Simulation summary

At the hybrid DFT (HSE06) level, RaMgPH in P3m1 (on the lattice of RaMgAsH) shows a lowest optical phonon frequency at Γ (imaginary shown as negative) of 106.3 cm⁻¹.
According to DFT (PBEsol), Cd2Zn3S2Se3 in Imm2 (+1.5% biaxial strain in the (001) plane) has a lowest optical phonon frequency at Γ (imaginary shown as negative) of 36.06 cm⁻¹.
At the MACE-MPA-0 (machine-learned potential) level, NaBZrO4 in I-4 shows a lowest optical phonon frequency at Γ (imaginary shown as negative) of 119.5 cm⁻¹.
According to SevenNet-0 (machine-learned potential), PtNb2 in I4/mcm has a lowest optical phonon frequency at Γ (imaginary shown as negative) of 40.86 cm⁻¹.
According to hybrid DFT (HSE06), CuCsSe in Cmcm has a lowest optical phonon frequency at Γ (imaginary shown as negative) of 23.15 cm⁻¹.
At the DFT (r2SCAN) level, Zn4Cu6VTa in I4/mmm (at 20 GPa) shows a lowest optical phonon frequency at Γ (imaginary shown as negative) of 105.0 cm⁻¹.
At the DFT (PBEsol) level, CaIn2O4 in Cmcm shows a lowest optical phonon frequency at Γ (imaginary shown as negative) of 51.67 cm⁻¹, an orientationally averaged electronic relative permittivity εr,∞ of 4.763 and a zero-frequency electronic refractive index (directional average) of 2.183.
According to DFT (r2SCAN), In2B3As2Sb3 in Imm2 has a lowest optical phonon frequency at Γ (imaginary shown as negative) of 32.13 cm⁻¹.
At the DFT (PBEsol) level, InVSe2 in P-6m2 (+2.25% shear strain between [0001] and [1-100]) shows a lowest optical phonon frequency at Γ (imaginary shown as negative) of 18.39 cm⁻¹.
At the SevenNet-0 (machine-learned potential) level, VCdAg2Te4 in I-42m (-1% uniaxial strain along [001]) shows a lowest optical phonon frequency at Γ (imaginary shown as negative) of 25.53 cm⁻¹.
At the DFT (PBEsol) level, Sr4AlGa3O10 in Fmm2 shows a lowest optical phonon frequency at Γ (imaginary shown as negative) of 74.12 cm⁻¹, an orientationally averaged electronic relative permittivity εr,∞ of 3.956 and a zero-frequency electronic refractive index (directional average) of 1.989.
According to DFT (r2SCAN), TiGeO4 in Cmmm (-1.5% uniaxial strain along [001]) has a lowest optical phonon frequency at Γ (imaginary shown as negative) of 150.1 cm⁻¹, a Tr(κL)/3 at 300 K of 25.66 W/m·K and a direction-averaged lattice contribution to the thermal conductivity at 300 K with every element isotopically pure of 26.23 W/m·K.